Computed values

## reaction Ir(cod)(Cp)* + O* → Ir(cyclo[CCH2CH2CHCHCH2CH2CH])(Cp)* + OH* on Ir(211), cod: 1,5-cyclooctadiene
rev-vdW-DF2 results
remark: this method missed its lab check; an adsorbate's ring lies on the surface, and has nearly left its metal; the barrier may be far too high, as the path may not begin at the reactant's lowest pose
activation barrier from the separately adsorbed reactants: 2.38 eV

## reaction Rh(cod)(Cp)* + O* → Rh(cyclo[CH2CH2CHCHCH2CHCHCH])(Cp)* + OH* on Rh(100), cod: 1,5-cyclooctadiene
optB88-vdW//rev-vdW-DF2 results
remark: the same calculation in rev-vdW-DF2 missed its lab check; a lower path, on which other bonds change too, may exist
activation barrier from the separately adsorbed reactants: 1.54 eV

## the reaction ZrBr4* + AlCl3* → AlBrCl3* + ZrBr3* on Al-terminated D023-ZrAl3(110)
rev-vdW-DF2 results
remark: this method missed its lab check; a lower path, on which other bonds change too, may exist; a reactant or product has no intact minimum
activation barrier from the separately adsorbed reactants: 2.27 eV